Compound	Space group	Theory	Result
trigonal Hf2ZrSe4Te2	P-3m1	r2SCAN+D3(BJ)	calculated band gap 0.00 eV
triclinic C6H6N4O2	P-1	HSE06+D3	calculated smallest direct gap 4.043 eV